Formula & Symmetry & System & Functional & Remark & Electron band mass [m_e] \\
\hline
zinc-blende HfC & F-43m & +3% uniaxial strain along [001], other dimensions held & PBE & doubtful & 0.49 \\
Cs2SnPbCl3Br3 & Pm & - & LDA & - & 0.18 \\
Cu$_4$In$_3$AlO$_8$ & No. 10 & - & PBEsol & - & 0.50 \\
BST50 (BaSrTi$_2$O$_6$) & No. 38 & - & PBEsol & - & 0.62 \\